Sn₂Pt₂Ba (I4/mmm); DFT (r2SCAN); formation energy from the elements -0.77 eV atom⁻¹
Al₃In₂As₂Sb₃ (R3m); DFT-LDA; volume per atom 28.0 A^3/atom
AlNb₄SiN₂ (P-6m2); r2SCAN+rVV10; mean density of states in a window of roughly ±0.2 eV centred on EF 0.381 states/eV per atom
InTa₃B (Pm-3m); PET-MAD-S 1.6 (machine-learned potential); formation energy from the elements -0.17 eV atom⁻¹
Au₂GaSb (R-3m); DFT (PBEsol); mean density of states in a window of roughly ±0.2 eV centred on EF 0.410 states/eV per atom; mean magnitude of the group velocity on the Fermi surface 11.10 10⁵ m/s; G_VRH 19.84 GPa; polycrystalline Young's modulus (Hill) 55.77 GPa; elastic constant C11 146.3 GPa; elastic constant C12 83.45 GPa
AgRuMo₂ (P4mm); TM; mean density of states in a window of roughly ±0.2 eV centred on EF 0.912 states/eV per atom; mean magnitude of the group velocity on the Fermi surface 2.704 10⁵ m/s
Ag₂CaSiSTe₃ (Cm); DFT (r2SCAN); formation energy from the elements -0.61 eV atom⁻¹
Cs2NaIrCl6 (Fm-3m), +1.6% uniaxial strain along [110]; DFT (r2SCAN); ΔE vs. the undeformed cell 0.731 meV atom⁻¹; axial stress under uniaxial loading (tensile positive) 0.525 GPa
Ni₅Co (P4/mmm), -1.6% strain applied along the [110] axis; DFT (PBEsol) (remark: without LO-TO splitting); highest Γ-point phonon frequency 301 1/cm
ScCdSe₂ (P4/mmm); PET-OMat-S (machine-learned potential); G_VRH 20.94 GPa; polycrystalline Young's modulus (Hill) 56.33 GPa; elastic constant C11 105.1 GPa; elastic constant C12 56.25 GPa; elastic constant C13 34.77 GPa; elastic constant C33 90.44 GPa
Zn5Se2S2Te (Imm2); PET-OMAD-S+D3(BJ) (machine-learned potential); polycrystalline transverse sound velocity 2.328 km s⁻¹; elastic-constant Debye temperature TD 279.8 K
ZnPtHf (Cmcm); HSE03; computed Eg 0.00 eV